## L10 NiAu, (1 1 0) slab, 8.3 Å thick layer
EAM (force field) results
surface energy: 1.31 J/m²